* Sc3NiZn2 (P4/mmm): r2SCAN meta-GGA square root of the mean-square Fermi velocity 0.48 ×10⁶ m/s, ħω_ln 12 meV, root-mean-square phonon energy ħω_2 weighted by electron–phonon coupling 17 meV, EPC constant λ × second moment of the phonon energy ⟨ω²⟩ 130 meV², phonon energy ħω where cumulative λ(ω) reaches λ/2 11 meV, maximum phonon energy 33 meV
* NaZr2AsTe2 (R-3m): PBEsol + SOC square root of the mean-square Fermi velocity 0.48 ×10⁶ m/s, ħω_ln 13 meV, root-mean-square phonon energy ħω_2 weighted by electron–phonon coupling 16 meV, EPC constant λ × second moment of the phonon energy ⟨ω²⟩ 120 meV², phonon energy ħω where cumulative λ(ω) reaches λ/2 12 meV, maximum phonon energy 33 meV
* Pt7Cu (Fm-3m): PBEsol + SOC square root of the mean-square Fermi velocity 0.42 ×10⁶ m/s, ħω_ln 13 meV, root-mean-square phonon energy ħω_2 weighted by electron–phonon coupling 14 meV, EPC constant λ × second moment of the phonon energy ⟨ω²⟩ 79 meV², phonon energy ħω where cumulative λ(ω) reaches λ/2 13 meV, maximum phonon energy 26 meV
* calcium diantimonide (P2_1/m): PBEsol + SOC square root of the mean-square Fermi velocity 0.90 ×10⁶ m/s, ħω_ln 8.9 meV, root-mean-square phonon energy ħω_2 weighted by electron–phonon coupling 11 meV, EPC constant λ × second moment of the phonon energy ⟨ω²⟩ 56 meV², phonon energy ħω where cumulative λ(ω) reaches λ/2 9.4 meV, maximum phonon energy 24 meV
* A15 Mo3Sn: r2SCAN meta-GGA square root of the mean-square Fermi velocity 0.57 ×10⁶ m/s, density of states at the Fermi level for both spins 0.56 per eV per atom, electron–phonon coupling constant λ 0.48, transport electron-phonon coupling constant 0.47, phonon energy at which the cumulative transport electron-phonon coupling reaches half its total 22 meV, phonon energy at 50% accumulation of the 77 K electrical resistivity 18 meV
* La6Mg23P (Fm-3m): r2SCAN meta-GGA square root of the mean-square Fermi velocity 0.22 ×10⁶ m/s, ħω_ln 12 meV, root-mean-square phonon energy ħω_2 weighted by electron–phonon coupling 17 meV, EPC constant λ × second moment of the phonon energy ⟨ω²⟩ 140 meV², phonon energy ħω where cumulative λ(ω) reaches λ/2 11 meV, maximum phonon energy 37 meV
* ScNi2Si2 (I4/mmm): r2SCAN meta-GGA square root of the mean-square Fermi velocity 0.45 ×10⁶ m/s, ħω_ln 22 meV, root-mean-square phonon energy ħω_2 weighted by electron–phonon coupling 29 meV, EPC constant λ × second moment of the phonon energy ⟨ω²⟩ 290 meV², phonon energy ħω where cumulative λ(ω) reaches λ/2 22 meV, maximum phonon energy 58 meV
* ThNiIn (P-62m): r2SCAN meta-GGA square root of the mean-square Fermi velocity 0.35 ×10⁶ m/s, ħω_ln 9.4 meV, root-mean-square phonon energy ħω_2 weighted by electron–phonon coupling 11 meV, EPC constant λ × second moment of the phonon energy ⟨ω²⟩ 53 meV², phonon energy ħω where cumulative λ(ω) reaches λ/2 10 meV, maximum phonon energy 27 meV